Calculated properties

PdZrO3 in P-1 / r2SCAN / net moment 0.00 μB per atom